First-principles data

With r²SCAN + spin-orbit coupling, we obtain for the zirconium ruthenium platinum antimonide Zr2RuPtSb2 (space group I-42d) (remark: The undoped crystal's own electrons and holes change the coefficient by 10 μV/K or more up to 10¹⁸ per cm³ at 900 K, and the second set's often at heavier doping and lower temperature too. Those values hang on the gap, and on giving electrons and holes the same relaxation time. HSE06 gives these bands a gap of 1.59 eV) a undoped Seebeck coefficient with scattering by density of states (600 K) of 218 μV/K and a undoped Seebeck coefficient with scattering by density of states (900 K) of 18 μV/K.